First-principles data

Calculations on dissociation of adsorbed cyclo[CCCHCHCHCH] into cyclo[CCCCHCHCH]* and H* on Rh(211) with rev-vdW-DF2 yield a C-H separation at the saddle point for the dissociating bond of 1.70 Å, a transition-state imaginary-mode wavenumber with immobile slab atoms, sign dropped of 799 cm-1, a net Bader charge of the adsorbate at the transition state of -0.58 e and a zero-point vibrational energy correction to the forward reaction barrier of -0.19 eV. Calculations on the reaction tmm* → CH2C(CH)CH2* + H* on Ru(10-11) (tmm: trimethylenemethane) with rev-vdW-DF2 yield a C-H separation at the saddle point for the dissociating bond of 1.65 Å, a transition-state imaginary-mode wavenumber with immobile slab atoms, sign dropped of 832 cm-1, a net Bader charge of the adsorbate at the transition state of -0.60 e and a zero-point vibrational energy correction to the forward reaction barrier of -0.12 eV. With rev-vdW-DF2, we obtain for the H-transfer step from adsorbed CCHC(C)O to the Mo(110) surface, CCHC(C)O* → CCC(C)O* + H* a C-H separation at the saddle point for the dissociating bond of 1.55 Å, a transition-state imaginary-mode wavenumber with immobile slab atoms, sign dropped of 1051 cm-1, a net Bader charge of the adsorbate at the transition state of -2.55 e and a zero-point vibrational energy correction to the forward reaction barrier of -0.16 eV. Calculations on the H-transfer step from adsorbed CH₂CN to the Ni(111) surface, CH₂CN* → CHCN* + H* with rev-vdW-DF2 yield a C-H separation at the saddle point for the dissociating bond of 1.65 Å, a transition-state imaginary-mode wavenumber with immobile slab atoms, sign dropped of 870 cm-1, a net Bader charge of the adsorbate at the transition state of -0.75 e and a zero-point vibrational energy correction to the forward reaction barrier of -0.14 eV. Calculations on the surface dissociation step CHCNH₂* + * → CCNH₂* + H* on Ni/Si-terminated NiSi(111) with rev-vdW-DF2 yield a C-H separation at the saddle point for the dissociating bond of 1.54 Å, a transition-state imaginary-mode wavenumber with immobile slab atoms, sign dropped of 1383 cm-1, a net Bader charge of the adsorbate at the transition state of -1.65 e and a zero-point vibrational energy correction to the forward reaction barrier of -0.18 eV. With rev-vdW-DF2, we obtain for the step in which adsorbed CH₃N(CH₃)CHC(CH₂)O and adsorbed O react to give adsorbed CH₃N(CH₂)CHC(CH₂)O and adsorbed OH on Cu(111) a C-H separation at the saddle point for the dissociating bond of 1.45 Å, a H-O bond length in the transition state (forming bond) of 1.15 Å, a transition-state imaginary-mode wavenumber with immobile slab atoms, sign dropped of 968 cm-1, a net Bader charge of the adsorbate at the transition state of -1.03 e and a zero-point vibrational energy correction to the forward reaction barrier of -0.12 eV. With rev-vdW-DF2, we obtain for the splitting of adsorbed CH₃CHCH₂ into adsorbed CH₃CCH₂ and one hydrogen adatom on the nitrogen-terminated (101̄1) plane of epsilon-phase TaN a C-H separation at the saddle point for the dissociating bond of 1.44 Å, a transition-state imaginary-mode wavenumber with immobile slab atoms, sign dropped of 574 cm-1, a net Bader charge of the adsorbate at the transition state of -0.91 e and a zero-point vibrational energy correction to the forward reaction barrier of -0.13 eV. Calculations on the reaction Ir(EtCp)(cod)* + O* → Ir(cyclo[CCH2CH2CHCHCH2CH2CH])(EtCp)* + OH* on Ir(111) (cod: 1,5-cyclooctadiene) with rev-vdW-DF2 (remark: a lower path, on which other bonds change too, may exist) yield a C-H separation at the saddle point for the dissociating bond of 1.39 Å, a H-O bond length in the transition state (forming bond) of 1.37 Å, a transition-state imaginary-mode wavenumber with immobile slab atoms, sign dropped of 1343 cm-1, a net Bader charge of the adsorbate at the transition state of -0.34 e and a zero-point vibrational energy correction to the forward reaction barrier of -0.17 eV. With rev-vdW-DF2, we obtain for the reaction CH3C(O)NCH* + O* → CH3C(O)NC* + OH* on Co(0001) (remark: a lower path, on which other bonds change too, may exist) a C-H separation at the saddle point for the dissociating bond of 1.44 Å, a H-O bond length in the transition state (forming bond) of 1.27 Å, a transition-state imaginary-mode wavenumber with immobile slab atoms, sign dropped of 1644 cm-1, a net Bader charge of the adsorbate at the transition state of -1.55 e and a zero-point vibrational energy correction to the forward reaction barrier of -0.16 eV.